Calculations on the interface between crystalline Hf3TiC4 and amorphous ZrO2 with r2SCAN (remark: a learned potential made the glass; this method failed its lab check) yield an EWF of 4.386 eV.

With r2SCAN, we obtain for the interface between crystalline Zr3HfN4 and amorphous HfO2, with 4.5 O/nm² at the interface (remark: a learned potential made the glass; this method failed its lab check) an EWF of 4.119 eV.

Calculations on crystalline Pt3Mg on amorphous Al2O3 with r2SCAN (remark: a learned potential made the glass; this method failed its lab check) yield an EWF of 5.379 eV.

With r2SCAN, we obtain for the interface between crystalline W3Cr and amorphous Al2O3, with 4.5 O/nm² at the interface (remark: a learned potential made the glass; this method failed its lab check) an EWF of 4.367 eV.

With r2SCAN, we obtain for largely disordered Al3Ni on amorphous Al2O3 (remark: a learned potential made the glass; this method failed its lab check) an EWF of 3.655 eV.

With r2SCAN, we obtain for the interface between RuTi and amorphous SiO2 (remark: a learned potential made the glass) an EWF of 3.940 eV and a work function of the separated electrode of 3.559 eV.

With r2SCAN, we obtain for the interface between AlRe and amorphous SiO2 (remark: a learned potential made the glass) an EWF of 3.755 eV, a work function of the separated electrode of 4.183 eV and an unrelaxed work of adhesion of 0.742 J m-2.

With r2SCAN, we obtain for Ba3Ti on amorphous HfO2 (remark: a learned potential made the glass; this method failed a lab check: effective work function on HfO₂) an EWF of 3.257 eV.